Simulation summary

At the ωB97M-V//PBE0-D3(BJ) level, the gas-phase reaction SiCl3(NEtMe) → SiCl3(NHMe) + C2H4 (remark: not checked against measurements) shows a reaction enthalpy ΔHr at T = 298 K of 77.0 kJ mol⁻¹, a reaction free energy at 298 K and 1 bar of 26 kJ mol⁻¹, a reaction free energy at 500 K and 1 bar of -9 kJ mol⁻¹ and a reaction free energy at 700 K and 1 bar of -44 kJ mol⁻¹.
According to ωB97M-V//PBE0-D3(BJ), the gas-phase reaction InCl2(NEt2) → InHCl2 + EtN=CHMe (remark: not checked against measurements) has a reaction enthalpy ΔHr at T = 298 K of 73.9 kJ mol⁻¹, a reaction free energy at 298 K and 1 bar of 22 kJ mol⁻¹, a reaction free energy at 500 K and 1 bar of -17 kJ mol⁻¹ and a reaction free energy at 700 K and 1 bar of -56 kJ mol⁻¹.
According to PW6B95-D3(BJ)//ωB97X-D3(BJ), the gas-phase abstraction TiF4 + H → TiF3 + HF (remark: the same calculation in ωB97M-V missed its lab check on transition metals' reaction enthalpies) has an enthalpy change of the reaction at 298 K of -21.9 kJ mol⁻¹.
At the ωB97M-V//PBE0-D3(BJ) level, the gas-phase reaction Ir(EtCp)(cod) + H2O → Ir(OH)(cod) + EtCpH (cod: 1,5-cyclooctadiene) (remark: not checked against measurements) shows a reaction enthalpy ΔHr at T = 298 K of 219.1 kJ mol⁻¹, a reaction free energy at 298 K and 1 bar of 203 kJ mol⁻¹, a reaction free energy at 500 K and 1 bar of 190 kJ mol⁻¹ and a reaction free energy at 700 K and 1 bar of 178 kJ mol⁻¹.
At the rev-vdW-DF2//PBE0-D3(BJ) level, the gas-phase reaction HCOOH → HCO + OH (remark: not checked against measurements) shows a reaction enthalpy ΔrH at T = 298 K of 466.2 kJ mol⁻¹.
At the CCSD(T)//PBE0-D3(BJ) level, the gas-phase reaction InCl2(OEt) → InCl2(OH) + C2H4 (remark: not checked against measurements) shows a reaction enthalpy ΔHr at T = 298 K of 50.2 kJ mol⁻¹.
At the r2SCAN-D4//ωB97X-D3(BJ) level, the gas-phase protolysis Rh(CH2CHCHCH2)Cp + N2H4 → Rh(CH2CHCHCH2)(NH2NH) + CpH (remark: the same calculation in ωB97M-V missed its lab check on transition metals' reaction enthalpies) shows an enthalpy change of the reaction at 298 K of 129.0 kJ mol⁻¹.
At the r2SCAN-D4//PBE0-D3(BJ) level, the gas-phase reaction Ti(CH3CH(CH3)O)4 → Ti(CH3CH(CH3)O)3 + CH3CH(CH3)O (remark: not checked against measurements) shows a reaction enthalpy ΔrH at T = 298 K of 407.6 kJ mol⁻¹.
At the ωB97M-V//ωB97X-D3(BJ) level, the gas-phase ligand exchange WH2Cp2 + Al(CH3)2Cl → WHCp2Cl + AlH(CH3)2 (remark: not checked against measurements) shows an enthalpy change of the reaction at 298 K of 106.4 kJ mol⁻¹, a reaction Gibbs energy ΔrG at 100 °C and 1 bar of 106.0 kJ mol⁻¹, a reaction Gibbs energy ΔrG at 200 °C and 1 bar of 105.9 kJ mol⁻¹, a reaction Gibbs energy ΔrG at 300 °C and 1 bar of 105.8 kJ mol⁻¹ and a reaction Gibbs energy ΔrG at 400 °C and 1 bar of 105.7 kJ mol⁻¹.
According to ωB97M(2)//PBE0-D3(BJ), the gas-phase reaction ZnCl(NEt2) → ZnHCl + EtN=CHMe (remark: not checked against measurements) has a reaction enthalpy ΔHr at T = 298 K of 87.5 kJ mol⁻¹.
At the CCSD(T)//ωB97X-D3(BJ) level, the gas-phase silylation reaction RuCl₄ + SiH₄ → Ru(SiH₃)Cl₃ + HCl (remark: not checked against measurements; a ground state's spin is unsure; a species has a lower, rearranged form) shows an enthalpy change of the reaction at 298 K of -53.8 kJ mol⁻¹.
At the PBE0-D3(BJ)//ωB97X-D3(BJ) level, the gas-phase silylation reaction RhCl(PF₃)₂ + SiH₂Cl₂ → Rh(SiHCl₂)(PF₃)₂ + HCl (remark: not checked against measurements) shows an enthalpy change of the reaction at 298 K of 16.5 kJ mol⁻¹.
At the PBE0-D3(BJ) level, the gas-phase reaction Al(N(CH3)2)2F → Al(N(CH3)2)F + N(CH3)2 (remark: not checked against measurements) shows a reaction enthalpy ΔrH at T = 298 K of 359.7 kJ mol⁻¹ and a ΔrS at 298 K, 1 bar of 192 J/(mol K).
According to CCSD(T)//ωB97X-D3(BJ), gas-phase Si₂H₆ activation by IrCl(CO)₂ through oxidative addition to yield Ir(SiH₃)₂Cl(CO)₂ (remark: the same calculation in ωB97M-V missed its lab check on transition metals' reaction enthalpies) has an enthalpy change of the reaction at 298 K of -154.9 kJ mol⁻¹.
At the ωB97M-V//PBE0-D3(BJ) level, the gas-phase reaction MoHF5 → MoF4 + HF (remark: not checked against measurements) shows a reaction enthalpy ΔHr at T = 298 K of -63.9 kJ mol⁻¹, a reaction free energy at 298 K and 1 bar of -113 kJ mol⁻¹, a reaction free energy at 500 K and 1 bar of -146 kJ mol⁻¹ and a reaction free energy at 700 K and 1 bar of -177 kJ mol⁻¹.
According to PW6B95-D3(BJ)//ωB97X-D3(BJ), the gas-phase reaction CoCp(CO) + SiF(OH)(OSiH3)2 → CoH(OSiF(OSiH3)2)Cp(CO) (second reactant: a molecular model of a silanol beside a fluoride; surface modeled: silica) (remark: not checked against measurements; a species has a lower, rearranged form) has an enthalpy change of the reaction at 298 K of 12.5 kJ mol⁻¹.
At the CCSD(T)//PBE0-D3(BJ) level, the gas-phase reaction WCp2H2 + HF → WCp2HF + H2 shows a reaction enthalpy ΔHr at T = 298 K of -9.2 kJ mol⁻¹.
At the CCSD(T)//ωB97X-D3(BJ) level, the gas-phase oxidative addition Ir(MeCp) + H2 → IrH2(MeCp) (remark: the same calculation in ωB97M-V missed its lab check on transition metals' reaction enthalpies; strong spin-orbit coupling is left out) shows an enthalpy change of the reaction at 298 K of -276.7 kJ mol⁻¹.
According to optB88-vdW//PBE0-D3(BJ), the gas-phase reaction SiH3CH3 → CH3 + SiH3 (remark: not checked against measurements) has a reaction enthalpy ΔrH at T = 298 K of 352.9 kJ mol⁻¹.
At the r2SCAN-D4//PBE0-D3(BJ) level, the gas-phase reaction HfCl3(NEtMe) → HfHCl3 + MeN=CHMe (remark: not checked against measurements) shows a reaction enthalpy ΔHr at T = 298 K of 215.4 kJ mol⁻¹.
According to ωB97M-V//PBE0-D3(BJ), the gas-phase reaction SiBr2(CH3)2 → C2H6 + SiBr2 (remark: not checked against measurements) has a reaction enthalpy ΔrH at T = 298 K of 203.9 kJ mol⁻¹.
According to PBE0-D3(BJ)//ωB97X-D3(BJ), the ligand-exchange pathway from AlF₃ + AlH(CH₃)₂ to AlHF₂ + Al(CH₃)₂F in the gas phase (remark: not checked against measurements) has an enthalpy change of the reaction at 298 K of -31.5 kJ mol⁻¹.
According to PBE0-D3(BJ)//ωB97X-D3(BJ), the oxidative addition reaction Ir(acac)(CO) + SiH₄ → IrH(SiH₃)(acac)(CO) in the gas phase (acac: acetylacetonate) (remark: the same calculation in ωB97M-V missed its lab check on transition metals' reaction enthalpies) has an enthalpy change of the reaction at 298 K of -252.8 kJ mol⁻¹.
At the ωB97M(2)//PBE0-D3(BJ) level, the gas-phase reaction Si(nPr)(OMe)3 + HF → Si(nPr)F(OMe)2 + MeOH (remark: not checked against measurements) shows a reaction enthalpy ΔHr at T = 298 K of -41.7 kJ mol⁻¹.
At the PBE0-D3(BJ) level, the gas-phase reaction TeH(SMe) → Te + MeSH (remark: not checked against measurements; spin-orbit coupling is treated only roughly) shows a reaction enthalpy ΔHr at T = 298 K of 128.9 kJ mol⁻¹ and a molar reaction entropy Δ_rS_m at 298 K and 1 bar of 112 J/(mol K).
According to ωB97M-V//PBE0-D3(BJ) in PySCF, the gas-phase reaction PH2(OEt) → PH + EtOH (remark: not checked against measurements) has a reaction enthalpy ΔHr at T = 298 K of 232.6 kJ mol⁻¹.
At the CCSD(T)//PBE0-D3(BJ) level, the gas-phase reaction TiCp(OMe)3 + SiH4 → TiCpH(OMe)2 + SiH3(OMe) (remark: not checked against measurements) shows a reaction enthalpy ΔHr at T = 298 K of 38.2 kJ mol⁻¹.
According to r2SCAN-D4//ωB97X-D3(BJ), the gas-phase silylation Pt(acac)2 + Si2H6 → Pt(SiH3)(acac) + SiH3OC(CH3)(CHC(CH3)(O)) (acac: acetylacetonate) (remark: not checked against measurements; a species has a lower, rearranged form) has an enthalpy change of the reaction at 298 K of 78.7 kJ mol⁻¹.
According to ωB97M(2)//PBE0-D3(BJ), the gas-phase reaction Ta(NMe2)5 + NH3 → Ta(NH2)(NMe2)4 + HNMe2 (remark: not checked against measurements) has a reaction enthalpy ΔHr at T = 298 K of -0.9 kJ mol⁻¹.
At the ωB97M-V//ωB97X-D3(BJ) level, the gas-phase oxidative addition Rh(acac)(CO) + SiH2Cl2 → RhH(SiHCl2)(acac)(CO) (acac: acetylacetonate) (remark: this method missed its lab check on transition metals' reaction enthalpies) shows an enthalpy change of the reaction at 298 K of -177.5 kJ mol⁻¹, a reaction Gibbs energy ΔrG at 100 °C and 1 bar of -111.2 kJ mol⁻¹, a reaction Gibbs energy ΔrG at 200 °C and 1 bar of -92.6 kJ mol⁻¹, a reaction Gibbs energy ΔrG at 300 °C and 1 bar of -74.1 kJ mol⁻¹ and a reaction Gibbs energy ΔrG at 400 °C and 1 bar of -55.7 kJ mol⁻¹.
According to r2SCAN-D4//PBE0-D3(BJ), the gas-phase reaction ZnCl(NHMe) → ZnHCl + HN=CH2 (remark: not checked against measurements) has a reaction enthalpy ΔHr at T = 298 K of 108.6 kJ mol⁻¹.
At the ωB97M(2)//PBE0-D3(BJ) level, the gas-phase reaction WF6 + NH3 → WF5(NH2) + HF (remark: not checked against measurements) shows a reaction enthalpy ΔHr at T = 298 K of 42.9 kJ mol⁻¹.